First-principles data

Crystal, Symmetry, Case, Functional, Hole effective mass (harmonic mean over directions) [m_0], E_strain [meV/atom], "Average in-plane normal stress (+ tensile, − compressive) [GPa]"
CdZn3S2Se2, P3m1, (0001) in-plane biaxial strain of -3.6%, WC, 0.284, 23.23, -4.782